r²SCAN on HSE06 geometries run on InP, Fe-on-In substitution, charge -1, spin 2, about D2d symmetry, nucleus: P with 4 In at 2.56 to 2.57 Å, 6.42 Å from the atom with the most spin, mean of 4 alike (remark: the isotropic part lacks core polarization) finished: isotropic ³¹P hyperfine coupling constant = 6.32 MHz, b(³¹P) (A∥ = a + 2b) = 0.94 MHz
DD-PBE0 on HSE06 geometries run on GaP, vacancy on the Ga sublattice neighboring a S-on-P substitution, charge -1, spin 1/2, about Cs symmetry, nucleus: P with 4 Ga at 2.36 to 2.38 Å, 3.97 Å from the atom with the most spin, mean of 2 alike (remark: the isotropic part lacks core polarization) finished: isotropic ³¹P hyperfine coupling constant = 13.3 MHz, b(³¹P) (A∥ = a + 2b) = 8.82 MHz